Computed values

HSE06 predicts that Fr2TeCl6 in Fm-3m (+2.4% (110) biaxial strain, out-of-plane dimension fixed) has a calculated smallest direct gap of 3.765 eV and a median energy of the optical transitions of 8.894 eV.